Nb2ScYO8 (space group P1), uniaxial strain ∥ [010]: -1.5%, transverse dimensions constant / GW (G0W0 from PBEsol) / calculated band gap Eg: 4.2 eV
In2AlSb3 (space group Imm2) / PBE0@PBE / calculated band gap Eg: 1.3 eV